Calculated properties

1. hP12-WB2 (P63/mmc): r2SCAN magnetic moment per atom 0.00 μ_B/atom